{"formula": "ZrSiO4", "sg": "I-4m2", "case": "(100) surface, 7.4 Å film", "xc": "DFT-PBE", "remark": "doubtful: it includes the strain energy of another functional's geometry", "γ_surf [J/m²]": 0.62}